Relaxed structures from a DFT study of a Ge vacancy near the interface of SiO2 on Si0.75Ge0.25(110) strained to Si

They can include metastable forms and reference structures, such as a clean host or a free molecule. Learned potentials proposed many of the starting structures, and made any amorphous part.

A periodic cell (Ge23H6O73Si128, charge -4), relaxed in HSE06:
230
Lattice="10.8886 0 0 0 11.5491 0 -0.1192 0.8476 31.2664" pbc="T T T"
Si 1.505 4.104 0.58
Si 1.497 0.328 0.682
Si 7.938 2.176 0.688
Si 2.868 6.044 0.711
Si 7.971 6.087 0.659
Si 1.466 7.903 0.695
Si 2.898 2.214 0.821
Si 2.73 9.886 0.767
Si 8.061 9.946 0.841
Si 6.624 0.233 0.89
Si 6.684 4.147 0.885
Si 6.705 8.039 0.879
Si -0.001 0.31 2.549
Si 9.494 2.212 2.503
Si 0.021 4.13 2.489
Si 9.49 6.029 2.493
Ge 0.013 7.956 2.607
Si 3.99 9.91 2.748
Si 9.531 9.933 2.65
Si 5.345 0.257 2.817
Si 4.046 2.193 2.828
Si 4.013 6.053 2.752
Ge 5.394 7.994 2.835
Ge 5.406 4.138 2.864
Si 8.156 2.203 4.512
Si 1.284 4.178 4.528
Si 8.201 6.049 4.531
Si 1.239 0.278 4.584
Ge 8.18 9.906 4.643
Si 6.78 0.298 4.655
Ge 2.614 2.212 4.694
Si 6.852 4.14 4.722
Si 2.686 6.051 4.672
Si 1.301 7.938 4.653
Si 6.816 7.944 4.727
Ge 2.646 9.904 4.691
Ge 9.471 2.183 6.525
Si 9.498 6.095 6.5
Si 10.85 0.245 6.551
Si 5.453 0.261 6.601
Ge 4.088 2.233 6.647
Ge 0 4.164 6.552
Si 5.468 4.187 6.624
Si 4.017 6.047 6.645
Si 5.426 7.941 6.634
Si -0.011 7.977 6.6
Si 4.094 9.885 6.617
Si 9.517 9.881 6.621
Ge 8.077 6.066 8.434
Ge 1.391 0.275 8.489
Si 6.803 0.268 8.525
Si 8.087 2.231 8.493
Si 1.424 4.224 8.502
Si 1.408 7.907 8.49
Si 2.738 9.841 8.549
Si 8.113 9.864 8.517
Si 2.702 2.268 8.589
Si 6.698 4.124 8.616
Si 6.672 7.994 8.643
Ge 2.973 6.073 8.886
Si 9.507 2.21 10.381
Si 0.029 4.098 10.398
Ge 9.555 6.063 10.382
Si 0.051 8.012 10.419
Si 9.531 9.885 10.402
Si -0.04 11.821 10.424
Ge 5.34 11.807 10.434
Si 4.115 2.327 10.458
Ge 5.137 4.566 10.467
Si 5.177 7.606 10.476
Si 4.13 9.733 10.461
Si 2.91 6.08 11.94
Si 2.684 2.23 12.321
Si 8.107 2.226 12.276
Si 6.721 4.107 12.276
Si 1.425 4.236 12.302
Ge 8.102 6.055 12.349
Si 6.675 7.982 12.299
Si 2.711 9.862 12.349
Ge 8.131 9.87 12.346
Si 1.39 11.809 12.31
Si 6.785 11.839 12.348
Si 1.41 7.896 12.354
Ge 4.027 6.071 14.122
Si 4.068 2.188 14.23
Ge 9.547 2.233 14.179
Si 5.421 4.105 14.234
Si 0.044 4.171 14.213
Si 9.545 6.07 14.245
Si 0.003 7.973 14.265
Si 5.419 8.002 14.306
Si 9.5 9.848 14.311
Si 4.046 9.907 14.319
Ge 0.025 11.776 14.283
Si 5.415 11.828 14.266
Si 1.475 4.113 16.09
Ge 8.083 6.062 16.137
Si 2.792 2.175 16.192
Ge 8.204 2.199 16.195
Si 6.74 4.098 16.17
Si 2.769 6.038 16.162
Si 8.079 9.9 16.198
Si 6.757 11.823 16.2
Ge 1.326 7.964 16.284
Si 6.676 8.018 16.316
Si 2.724 9.922 16.313
Si 1.373 11.851 16.273
Si 0.202 4.2 17.995
Si 9.523 5.939 17.992
Si 4.134 2.187 18.137
Si 9.674 2.334 18.098
Si 5.472 4.109 18.138
Si 4.045 5.976 18.119
Si 9.414 9.981 18.098
Si 10.669 7.981 18.17
Si -0.023 11.822 18.181
Si 5.452 11.789 18.154
Si 5.284 7.942 18.298
Si 3.991 9.973 18.325
H 3.24 2.195 19.337
O 8.649 5.499 19.342
O 8.68 2.748 19.367
O 6.415 4.102 19.517
O 1.026 4.342 19.453
O 3.151 5.925 19.52
O 8.555 10.134 19.524
O 6.412 11.719 19.515
O 0.831 11.601 19.595
O 3.107 10.271 19.728
O 6.093 7.675 19.76
Si 7.987 4.121 19.863
Si 1.919 5.338 20.355
Si 0.28 7.925 20.437
Si 7.432 10.861 20.403
Si 1.745 10.651 20.517
O 1.059 6.577 20.94
O 1.039 9.268 20.976
H 9.87 7.92 21.144
Si 6.134 8.191 21.269
O 6.69 9.706 21.277
O 8.231 4.118 21.451
O 8.072 11.889 21.491
O 2.472 4.526 21.647
O 1.911 11.446 21.93
O 4.668 8.224 21.984
O 7.003 7.221 22.27
O 4.923 3.95 22.544
O 3.039 2.106 22.556
Si 3.321 3.691 22.694
Si 8.694 4.582 22.892
Si 7.681 0.812 22.974
O 6.585 1.988 23.003
O 9.178 6.132 22.996
Si 2.044 0.971 23.117
O 9.922 3.689 23.422
Si 8.112 7.264 23.46
O 0.666 1.66 23.634
Si 6.06 3.4 23.565
Si 4.487 8.338 23.58
O 8.451 8.855 23.639
O 9.002 1.247 23.776
O 7.339 4.366 23.781
O 7.008 11.137 23.756
O 3.287 9.332 23.948
H 0.47 9.576 24.1
Si 10.171 2.278 24.168
O 2.922 4.051 24.235
O 4.099 6.884 24.195
O 5.866 8.88 24.249
Si 7.259 9.694 24.387
O 2.655 11.78 24.429
O 0.865 9.86 24.924
O 5.322 3.263 25.011
O 7.837 6.849 25.026
Si 2.433 10.261 24.955
Si 3.879 3.798 25.524
Si 3.591 6.703 25.726
O 10.086 2.541 25.772
O 1.994 6.942 25.841
O 7.642 9.932 25.936
O 10.273 7.129 26.14
O 9.028 4.875 26.327
O 4.003 5.235 26.265
Si 8.792 6.474 26.286
O 3.245 2.693 26.496
O 2.921 10.062 26.486
H 6.69 12.245 26.454
O 4.351 7.843 26.565
Si 0.797 7.065 26.923
Si 9.453 3.449 26.962
Si 6.814 10.883 26.97
O 5.363 10.239 27.153
Si 4.1 9.275 27.276
O 8.104 7.043 27.626
O 8.144 2.802 27.664
O 1.39 1.333 27.82
Si 2.664 2.31 27.948
O 0.887 5.809 27.911
O 1.015 8.344 27.867
O 10.504 3.627 28.176
O 7.529 10.892 28.408
O 9.898 12.042 28.585
O 2.193 3.676 28.673
O 9.714 9.45 28.736
O 3.775 1.532 28.824
Si 0.81 4.499 28.828
O 3.887 8.904 28.831
O 7.392 4.965 28.907
Si 7.463 3.372 29.032
Si 7.414 6.561 29.008
Si 0.571 12.139 29.001
O 5.937 2.872 29.097
O 5.902 7.142 29.073
Si 0.391 9.201 29.073
O 1.147 10.631 29.115
Si 8.957 10.829 29.121
Si 4.805 2.098 29.945
Si 4.767 7.997 29.867
O 8.312 2.943 30.341
O 8.298 6.994 30.295
O 0.701 1.332 30.421
O 0.574 4.863 30.373
O 0.53 8.529 30.52
O 3.758 7.008 30.644
O 8.825 10.918 30.708
O 5.526 0.94 30.797
O 3.965 3.068 30.912
O 5.536 8.999 30.859
H 3.537 10.759 30.876
H 5.611 5.027 31.012

A periodic cell (Ge23H6O73Si128, charge -1, net moment 1 μB), relaxed in HSE06:
230
Lattice="10.8886 0 0 0 11.5491 0 -0.1192 0.8476 31.2664" pbc="T T T"
Si 1.5 4.075 0.571
Si 1.49 0.304 0.669
Si 7.922 2.145 0.667
Si 2.848 6.021 0.702
Si 7.947 6.063 0.664
Si 1.45 7.884 0.676
Si 2.892 2.184 0.81
Si 2.716 9.861 0.756
Si 8.049 9.922 0.824
Si 6.605 0.203 0.861
Si 6.669 4.116 0.865
Si 6.69 8.018 0.874
Si 10.87 0.27 2.538
Si 9.476 2.17 2.489
Si -0.001 4.09 2.474
Si 9.472 5.993 2.495
Ge -0.008 7.921 2.592
Si 9.511 9.896 2.646
Si 4.009 6.02 2.737
Si 3.973 9.877 2.739
Si 5.335 0.216 2.803
Si 4.039 2.152 2.817
Ge 5.39 4.098 2.839
Ge 5.379 7.966 2.833
Si 8.139 2.152 4.493
Si 1.265 4.122 4.506
Si 8.181 6.005 4.526
Si 1.214 0.227 4.574
Si 6.763 0.249 4.643
Si 2.65 6.008 4.628
Si 1.279 7.903 4.636
Ge 8.164 9.862 4.639
Ge 2.593 2.157 4.67
Si 6.838 4.09 4.69
Si 6.802 7.903 4.719
Ge 2.626 9.862 4.677
Si 10.829 0.188 6.542
Ge 9.448 2.116 6.502
Ge 10.846 4.102 6.51
Si 4.054 5.993 6.537
Si 9.479 6.045 6.492
Si 5.441 0.203 6.591
Ge 4.047 2.152 6.627
Si 5.444 4.094 6.577
Si 5.41 7.918 6.623
Si 10.847 7.933 6.579
Si 4.06 9.848 6.607
Si 9.489 9.834 6.621
Si 8.107 2.13 8.487
Si 6.761 4.043 8.498
Si 1.302 4.053 8.497
Ge 2.692 5.988 8.513
Ge 8.105 6.01 8.451
Si 1.314 7.937 8.512
Si 2.718 9.813 8.547
Si 8.129 9.821 8.549
Ge 1.3 11.74 8.522
Si 6.782 11.749 8.518
Si 2.66 2.156 8.567
Si 6.717 7.943 8.59
Si 9.469 2.132 10.41
Si -0.033 4.032 10.428
Ge 5.403 4.08 10.448
Ge 9.515 6.014 10.436
Si 3.998 2.152 10.48
Si 4.013 6.008 10.495
Si 0.039 7.937 10.497
Si 5.377 7.893 10.544
Si 4.024 9.8 10.512
Si 9.45 9.773 10.507
Si 10.782 11.724 10.489
Ge 5.39 11.759 10.467
Si 8.122 2.153 12.335
Si 1.363 4.102 12.316
Si 2.647 2.133 12.392
Si 6.735 4.037 12.422
Ge 8.083 6 12.423
Si 1.408 7.866 12.44
Si 1.332 11.741 12.36
Si 6.781 11.778 12.416
Ge 8.023 9.74 12.484
Si 2.688 9.828 12.451
Ge 2.912 5.912 12.621
Si 6.505 7.8 12.627
Ge 9.556 2.249 14.238
Si 5.24 4.188 14.207
Si 4.084 2.156 14.254
Si 0.075 4.186 14.267
Si 9.55 6.071 14.302
Si 0.017 7.975 14.335
Ge 0.002 11.778 14.338
Si 5.42 11.785 14.312
Si 9.491 9.838 14.38
Si 4.016 9.887 14.422
Si 5.04 7.77 14.69
Si 3.179 6.339 15.92
Si 1.733 4.358 15.97
Si 6.672 4.145 16.096
Si 2.823 2.274 16.204
Ge 8.175 2.258 16.209
Ge 8.056 6.081 16.165
Si 8.075 9.918 16.246
Si 6.776 11.854 16.226
Ge 1.425 8.029 16.297
Si 1.37 11.965 16.303
Si 6.664 8.043 16.414
Si 2.708 10.048 16.377
Si 0.334 4.34 17.87
Si 9.771 2.443 18.024
Si 9.58 6.019 17.957
Si 5.523 4.174 18.132
Si 4.131 6.067 18.078
Si 9.451 10.029 18.125
Si 4.173 2.256 18.158
Si 10.74 8.035 18.158
Si 5.485 11.846 18.19
Si -0.009 11.894 18.204
Si 5.332 8.012 18.395
Si 4.014 10.042 18.374
H 3.256 2.262 19.337
O 8.873 2.907 19.328
O 8.764 5.612 19.34
O 6.548 4.165 19.434
O 1.041 4.394 19.383
O 3.093 5.994 19.355
O 8.597 10.153 19.543
O 6.486 11.763 19.505
O 0.859 11.663 19.592
O 6.113 7.724 19.838
O 3.137 10.358 19.753
Si 8.103 4.228 19.853
Si 1.949 5.377 20.295
Si 0.317 7.956 20.443
Si 7.483 10.903 20.431
Si 1.761 10.713 20.542
O 1.103 6.606 20.916
O 1.068 9.309 20.933
H 9.895 7.94 21.117
Si 6.14 8.262 21.345
O 6.719 9.768 21.299
O 8.29 4.208 21.438
O 2.559 4.553 21.542
O 8.123 11.941 21.495
O 1.92 11.494 21.944
O 4.662 8.326 22.019
O 6.985 7.275 22.335
O 3.062 2.143 22.528
O 4.957 3.986 22.507
Si 3.356 3.725 22.648
Si 8.719 4.645 22.906
Si 7.719 0.863 22.983
O 6.622 2.038 22.981
O 9.184 6.201 23.027
Si 2.067 1.022 23.131
O 9.944 3.751 23.437
Si 6.08 3.44 23.548
Si 8.106 7.311 23.515
O 0.704 1.737 23.637
Si 4.467 8.41 23.62
O 8.438 8.898 23.699
O 9.036 1.304 23.779
O 7.352 4.415 23.767
O 7.036 11.195 23.762
O 3.229 9.352 23.997
Si 10.203 2.332 24.17
O 2.937 4.104 24.18
O 4.107 6.934 24.202
O 5.838 8.973 24.288
Si 7.249 9.761 24.424
O 2.692 11.844 24.446
H 0.43 9.256 24.779
O 0.82 10.123 24.877
O 5.321 3.3 24.984
Si 2.417 10.339 24.984
O 7.825 6.874 25.07
Si 3.871 3.83 25.485
Si 3.586 6.731 25.723
O 10.116 2.579 25.778
O 1.982 6.976 25.84
O 7.62 10.004 25.975
O 3.982 5.256 26.249
O 10.277 7.167 26.155
Si 8.796 6.497 26.311
O 9.044 4.903 26.357
H 6.604 0.738 26.52
O 3.224 2.726 26.459
O 2.923 10.097 26.512
O 4.336 7.858 26.589
Si 0.802 7.065 26.94
Si 9.464 3.466 26.963
Si 6.777 10.925 27.021
Si 4.081 9.285 27.304
O 5.359 10.231 27.251
O 8.15 2.814 27.66
O 8.121 7.057 27.663
O 1.397 1.335 27.816
Si 2.667 2.323 27.911
O 0.889 5.813 27.928
O 1.016 8.351 27.877
O 10.501 3.626 28.196
O 7.518 10.942 28.453
O 9.9 12.059 28.602
O 2.2 3.673 28.677
O 9.706 9.465 28.735
O 3.785 1.545 28.787
Si 0.815 4.491 28.825
O 3.849 8.878 28.858
Si 7.476 3.368 29.028
O 7.404 4.964 28.953
Si 7.418 6.56 29.024
Si 0.577 12.146 28.992
O 5.952 2.87 29.123
O 5.904 7.134 29.105
Si 0.38 9.211 29.07
O 1.144 10.636 29.142
Si 8.957 10.846 29.125
Si 4.801 2.085 29.921
Si 4.748 7.979 29.87
O 8.322 2.922 30.346
O 8.297 6.993 30.324
O 0.705 1.335 30.425
O 0.576 4.848 30.381
O 0.506 8.525 30.522
O 3.758 6.975 30.668
O 8.847 10.905 30.728
O 5.498 0.915 30.789
O 3.96 3.036 30.919
O 5.496 8.978 30.89
H 3.546 10.732 30.887
H 5.578 5.003 31.013

A periodic cell (Ge23H6O73Si128, net moment 2 μB), relaxed in HSE06:
230
Lattice="10.8886 0 0 0 11.5491 0 -0.1192 0.8476 31.2664" pbc="T T T"
Si 1.49 4.09 0.572
Si 1.482 0.316 0.666
Si 7.91 2.157 0.681
Si 2.838 6.034 0.712
Si 7.939 6.075 0.658
Si 1.444 7.897 0.673
Si 2.88 2.199 0.815
Si 2.708 9.875 0.752
Si 8.042 9.935 0.827
Si 6.6 0.215 0.881
Si 6.661 4.13 0.873
Si 6.685 8.03 0.871
Si 10.864 0.289 2.537
Si 9.47 2.19 2.496
Si -0.009 4.11 2.475
Si 9.466 6.011 2.491
Ge 10.875 7.938 2.59
Si 9.508 9.913 2.644
Si 4.002 6.038 2.748
Si 3.966 9.894 2.736
Si 5.324 0.235 2.815
Si 4.03 2.171 2.822
Ge 5.382 4.116 2.847
Ge 5.371 7.984 2.829
Si 8.133 2.176 4.497
Si 1.259 4.145 4.505
Si 8.176 6.027 4.522
Si 1.207 0.25 4.571
Si 6.76 0.271 4.647
Si 2.641 6.031 4.638
Si 1.27 7.925 4.633
Ge 8.159 9.884 4.633
Ge 2.583 2.181 4.671
Si 6.833 4.113 4.696
Si 6.797 7.926 4.71
Ge 2.616 9.883 4.672
Si 10.823 0.217 6.538
Ge 9.442 2.145 6.506
Ge 10.843 4.128 6.508
Si 4.05 6.019 6.545
Si 9.474 6.069 6.486
Si 5.43 0.231 6.586
Ge 4.043 2.179 6.619
Si 5.437 4.12 6.584
Si 5.402 7.947 6.609
Si 10.84 7.958 6.574
Si 4.053 9.875 6.596
Si 9.486 9.862 6.612
Ge 8.095 6.037 8.439
Si 6.768 0.232 8.511
Si 8.094 2.158 8.487
Si 1.306 4.076 8.493
Si 6.749 4.074 8.511
Ge 2.687 6.021 8.523
Si 1.313 7.972 8.501
Si 2.717 9.848 8.537
Si 8.118 9.862 8.53
Ge 1.3 11.778 8.511
Si 2.666 2.185 8.561
Si 6.718 7.976 8.563
Si 9.446 2.155 10.413
Si 10.833 4.047 10.402
Ge 9.512 6.036 10.414
Si 3.992 2.169 10.482
Ge 5.396 4.093 10.475
Si 4.057 6.053 10.483
Si 5.404 7.948 10.526
Si -0.003 7.986 10.453
Si 4.024 9.833 10.501
Si 9.451 9.834 10.471
Ge 5.398 11.788 10.474
Si 10.793 11.77 10.478
Si 1.291 4.069 12.314
Si 2.66 2.157 12.403
Si 8.126 2.19 12.363
Si 6.743 4.082 12.439
Ge 2.661 6.008 12.422
Ge 8.11 6.025 12.409
Si 1.304 7.985 12.417
Si 2.693 9.869 12.438
Si 1.33 11.773 12.36
Si 6.787 11.81 12.427
Ge 8.077 9.805 12.459
Si 6.606 7.877 12.555
Si 4.078 2.093 14.287
Ge 9.582 2.257 14.26
Si 5.357 4.044 14.341
Si 0.108 4.202 14.317
Si 9.546 6.059 14.305
Si 5.435 11.749 14.331
Si -0.021 7.977 14.357
Si 4.022 9.853 14.406
Si 9.482 9.861 14.403
Ge 0.019 11.782 14.35
Si 5.178 7.805 14.541
Si 3.745 5.777 14.568
Si 1.9 4.481 15.925
Si 2.828 2.29 16.231
Si 6.757 4.086 16.218
Ge 8.077 6.063 16.183
Ge 8.236 2.209 16.254
Si 8.051 9.891 16.259
Si 6.775 11.834 16.257
Si 1.402 11.94 16.301
Si 6.649 7.996 16.396
Ge 1.317 8.057 16.353
Si 2.729 9.992 16.374
Si 0.438 4.429 17.831
Si 9.896 2.46 17.999
Si 9.599 6.04 17.974
Si 9.413 10.062 18.145
Si 4.159 2.208 18.19
Si 5.573 4.073 18.229
Si 4.128 5.926 18.203
Si 10.686 8.082 18.209
Si 5.462 11.805 18.209
Si 0.026 11.88 18.197
Si 5.275 7.96 18.366
Si 3.994 9.996 18.387
O 9.037 2.922 19.322
O 1.13 4.454 19.342
O 8.777 5.592 19.334
H 3.232 2.217 19.36
O 6.633 4.028 19.494
O 6.442 11.767 19.533
O 3.24 5.955 19.581
O 8.571 10.199 19.556
O 0.867 11.628 19.591
O 6.065 7.693 19.808
O 3.116 10.3 19.764
Si 8.194 4.184 19.878
Si 1.969 5.374 20.381
Si 0.293 7.959 20.486
Si 7.442 10.907 20.458
Si 1.755 10.692 20.567
O 1.096 6.613 20.925
O 1.04 9.308 20.992
H 9.871 7.926 21.158
Si 6.117 8.226 21.33
O 6.681 9.739 21.275
O 8.398 4.164 21.452
O 8.084 11.939 21.519
O 2.45 4.508 21.644
O 4.646 8.275 22.016
O 1.907 11.49 21.956
O 6.997 7.258 22.303
O 4.914 3.988 22.53
O 3.055 2.119 22.583
Si 3.322 3.705 22.717
Si 8.741 4.64 22.932
Si 7.685 0.866 23.01
O 6.591 2.041 22.992
O 9.189 6.201 23.026
Si 2.048 1.003 23.165
O 9.95 3.756 23.508
Si 8.099 7.304 23.509
Si 6.06 3.45 23.556
Si 4.458 8.378 23.621
O 0.672 1.702 23.653
O 7.337 4.425 23.731
O 8.424 8.896 23.686
O 9.006 1.309 23.796
O 7.008 11.185 23.774
O 3.234 9.343 23.982
Si 10.186 2.319 24.21
O 2.921 4.081 24.248
O 4.099 6.91 24.216
H 0.399 9.615 24.2
O 5.836 8.941 24.271
Si 7.233 9.746 24.428
O 2.644 11.796 24.466
O 5.33 3.313 25.005
O 0.828 9.906 25.003
Si 2.401 10.282 25.003
O 7.814 6.864 25.059
Si 3.885 3.826 25.537
Si 3.584 6.721 25.746
O 10.102 2.545 25.816
O 1.985 6.956 25.854
O 7.598 9.985 25.979
O 10.26 7.128 26.158
O 9.003 4.876 26.349
O 3.999 5.256 26.288
Si 8.78 6.476 26.307
H 6.604 0.73 26.513
O 3.257 2.711 26.506
O 2.906 10.082 26.528
O 4.34 7.861 26.591
Si 0.788 7.07 26.931
Si 9.445 3.456 26.983
Si 6.764 10.918 27.023
Si 4.072 9.279 27.315
O 5.339 10.24 27.257
O 8.134 2.8 27.682
O 8.097 7.04 27.656
O 1.384 1.337 27.823
Si 2.656 2.319 27.944
O 0.886 5.821 27.932
O 0.997 8.35 27.88
O 10.48 3.64 28.212
O 7.503 10.938 28.456
O 9.886 12.058 28.602
O 2.18 3.672 28.696
O 9.687 9.462 28.75
O 3.755 1.533 28.837
Si 0.801 4.505 28.83
O 3.837 8.872 28.867
Si 7.46 3.363 29.043
O 7.386 4.958 28.972
Si 7.405 6.555 29.024
Si 0.561 12.145 28.995
O 5.936 2.862 29.137
O 5.894 7.132 29.117
Si 0.364 9.209 29.07
Si 8.942 10.847 29.127
O 1.127 10.636 29.151
Si 4.787 2.087 29.946
Si 4.742 7.981 29.878
O 8.289 6.995 30.322
O 0.687 1.339 30.429
O 8.307 2.923 30.363
O 0.563 4.864 30.389
O 0.496 8.528 30.528
O 3.76 6.981 30.691
O 8.832 10.922 30.731
O 5.485 0.921 30.819
O 3.962 3.055 30.942
O 5.49 8.99 30.891
H 3.543 10.744 30.887
H 5.562 5.014 31.028

A periodic cell (Ge23H6O73Si128, charge -2), relaxed in HSE06:
230
Lattice="10.8886 0 0 0 11.5491 0 -0.1192 0.8476 31.2664" pbc="T T T"
Si 1.467 4.091 0.583
Si 1.454 0.322 0.691
Si 7.884 2.168 0.701
Si 2.816 6.037 0.747
Si 7.908 6.081 0.675
Si 1.421 7.899 0.685
Si 2.859 2.202 0.83
Si 2.68 9.88 0.777
Si 8.012 9.939 0.844
Si 6.571 0.222 0.891
Si 6.626 4.137 0.902
Si 6.649 8.036 0.894
Si 9.438 2.207 2.52
Si 10.854 4.123 2.484
Si 9.433 6.021 2.505
Si 10.828 0.301 2.558
Ge 10.846 7.947 2.594
Si 9.475 9.92 2.661
Si 5.291 0.247 2.822
Si 3.993 2.181 2.842
Si 3.955 6.047 2.804
Si 3.927 9.907 2.765
Ge 5.346 4.13 2.884
Ge 5.332 7.991 2.856
Si 8.095 2.2 4.524
Si 1.221 4.167 4.523
Si 8.141 6.042 4.54
Si 1.152 0.267 4.607
Si 1.232 7.934 4.644
Si 6.73 0.288 4.652
Ge 2.544 2.195 4.697
Si 6.791 4.138 4.742
Si 2.61 6.044 4.722
Si 6.753 7.931 4.747
Ge 2.576 9.9 4.705
Ge 8.118 9.893 4.65
Ge 9.38 2.191 6.549
Ge 10.807 4.152 6.524
Si 9.421 6.088 6.515
Si 10.752 0.237 6.581
Si 5.412 0.252 6.595
Ge 4.034 2.209 6.632
Si 5.398 4.17 6.644
Si 10.796 7.976 6.575
Si 4.042 9.888 6.614
Si 9.421 9.859 6.645
Si 3.969 6.04 6.697
Si 5.361 7.938 6.661
Ge 1.331 0.261 8.485
Si 6.778 0.259 8.505
Si 8.022 2.242 8.539
Si 1.311 4.138 8.473
Ge 8.038 6.056 8.482
Si 1.31 7.959 8.461
Si 2.703 9.85 8.542
Si 2.664 2.233 8.568
Si 6.605 4.155 8.647
Si 8.036 9.827 8.568
Si 6.567 7.93 8.691
Ge 2.71 6.047 8.813
Si 9.488 2.196 10.386
Si 0.008 4.075 10.405
Ge 9.558 6.058 10.391
Si 0.035 8.024 10.417
Si 9.508 9.884 10.409
Ge 5.41 11.811 10.443
Si 10.831 11.814 10.433
Si 4.035 2.204 10.47
Si 4.058 9.858 10.485
Ge 5.149 4.313 10.635
Si 5.163 7.812 10.683
Si 3.346 6.103 11.443
Si 1.604 4.286 12.138
Si 1.589 7.856 12.192
Si 8.155 2.203 12.301
Si 1.357 11.81 12.335
Si 2.677 2.197 12.356
Si 6.783 4.083 12.38
Ge 8.136 6.052 12.364
Si 6.742 8.001 12.429
Si 2.712 9.907 12.39
Ge 8.18 9.888 12.374
Si 6.814 11.838 12.383
Ge 4.113 6.08 13.976
Si 0.203 4.223 14.109
Si 4.104 2.188 14.241
Ge 9.651 2.281 14.154
Si 9.63 6.067 14.22
Si 0.159 7.92 14.164
Si 5.458 4.106 14.294
Si 9.608 9.805 14.287
Si 4.085 9.912 14.341
Ge 0.05 11.781 14.312
Si 5.452 11.83 14.287
Si 5.463 8.005 14.39
Si 1.544 4.127 16.05
Si 2.857 6.036 16.049
Ge 8.163 6.064 16.118
Si 2.838 2.177 16.198
Ge 8.298 2.224 16.173
Si 6.818 4.101 16.188
Ge 1.399 7.948 16.242
Si 8.181 9.881 16.18
Si 6.867 11.822 16.166
Si 2.765 9.925 16.321
Si 1.417 11.855 16.283
Si 6.759 8.022 16.357
Si 0.258 4.204 17.96
Si 9.588 5.944 17.979
Si 4.115 5.98 18.046
Si 4.214 2.184 18.121
Si 9.736 2.341 18.096
Si 5.541 4.116 18.144
Si 10.746 7.976 18.137
Si 9.486 9.977 18.105
Si 5.546 11.789 18.125
Si 0.032 11.829 18.199
Si 5.341 7.943 18.317
Si 4.057 9.988 18.322
H 3.329 2.166 19.326
O 8.73 2.774 19.339
O 8.697 5.517 19.314
O 1.084 4.319 19.408
O 3.157 5.931 19.396
O 6.469 4.122 19.523
O 8.609 10.108 19.515
O 6.496 11.711 19.482
O 0.903 11.612 19.591
O 3.19 10.318 19.72
O 6.096 7.65 19.785
Si 8.044 4.143 19.866
Si 1.982 5.325 20.3
Si 0.365 7.916 20.407
Si 7.488 10.845 20.401
Si 1.818 10.662 20.52
O 1.126 6.559 20.899
O 1.132 9.256 20.926
H 9.943 7.917 21.092
Si 6.146 8.189 21.293
O 6.722 9.697 21.253
O 8.306 4.144 21.443
O 8.117 11.874 21.487
O 2.564 4.518 21.573
O 1.942 11.438 21.941
O 4.678 8.247 21.998
O 7.01 7.222 22.292
O 3.056 2.101 22.536
O 4.962 3.933 22.524
Si 3.361 3.682 22.664
Si 8.726 4.589 22.908
Si 7.715 0.802 22.972
O 6.623 1.982 22.988
O 9.19 6.145 23.026
Si 2.068 0.973 23.127
O 9.95 3.692 23.441
Si 8.11 7.261 23.493
O 0.692 1.664 23.646
Si 6.085 3.385 23.56
Si 4.482 8.349 23.597
O 8.449 8.851 23.677
O 7.028 11.132 23.745
O 9.034 1.239 23.773
O 7.36 4.357 23.771
O 3.271 9.331 23.961
H 0.451 9.605 24.143
Si 10.192 2.276 24.18
O 2.941 4.054 24.196
O 4.091 6.89 24.199
O 5.856 8.896 24.27
Si 7.255 9.701 24.411
O 2.679 11.785 24.44
O 5.327 3.25 24.997
O 7.809 6.837 25.049
O 0.862 9.892 24.958
Si 2.435 10.272 24.973
Si 3.879 3.79 25.499
Si 3.572 6.692 25.724
O 10.077 2.536 25.785
O 1.972 6.926 25.845
O 7.618 9.955 25.961
O 3.992 5.221 26.249
O 10.245 7.12 26.157
O 8.995 4.865 26.35
Si 8.765 6.464 26.308
O 3.225 2.692 26.472
O 2.928 10.066 26.503
H 6.587 12.233 26.477
O 4.323 7.821 26.585
Si 0.777 7.066 26.925
Si 9.437 3.441 26.972
Si 6.772 10.88 27.002
O 5.36 10.179 27.244
Si 4.073 9.245 27.306
O 8.132 2.793 27.691
O 8.075 7.034 27.651
O 1.372 1.337 27.825
Si 2.647 2.317 27.926
O 0.866 5.83 27.941
O 0.991 8.36 27.853
O 10.489 3.628 28.185
O 7.51 10.929 28.431
O 9.88 12.054 28.614
O 2.182 3.683 28.662
O 3.756 1.541 28.811
Si 0.797 4.501 28.825
O 9.688 9.46 28.751
O 3.823 8.853 28.858
O 7.377 4.958 28.954
Si 7.384 6.555 29.029
Si 0.557 12.145 29.005
O 5.921 2.872 29.133
Si 7.448 3.364 29.051
O 5.869 7.124 29.117
Si 0.368 9.207 29.063
O 1.127 10.636 29.136
Si 8.935 10.84 29.135
Si 4.77 2.093 29.944
Si 4.724 7.977 29.894
O 8.258 6.997 30.328
O 0.684 1.339 30.432
O 8.287 2.935 30.375
O 0.559 4.849 30.38
O 0.509 8.518 30.511
O 3.743 6.991 30.719
O 8.795 10.91 30.731
O 5.473 0.928 30.808
O 3.923 3.048 30.929
O 5.479 8.999 30.884
H 3.508 10.758 30.905
H 5.537 5.014 31.045
